DFT results

Formula; Method; Remark; Log10 of the forward rate constant in s⁻¹ (200 °C); Log10 of the forward rate constant in s⁻¹ (300 °C); Log10 of the forward rate constant in s⁻¹ (400 °C); Log10 of the backward rate constant in s⁻¹ (300 °C, per site at unit coverages)
O elimination from cyclo[C(CH2CH3)(O)CHCHCHCH]* to give (EtCp)* + O* on Mo(110); harmonic transition-state theory on rev-vdW-DF2; this method missed its lab check on barriers; 10.8; 11.2; 11.5; -3.5
surface reaction SiC(a) → C(a) + Si(a) on the Ru(0001) facet; harmonic transition-state theory on r²SCAN+rVV10//rev-vdW-DF2; the same calculation in rev-vdW-DF2 missed its lab check on barriers; 8.7; 9.4; 9.8; 5.8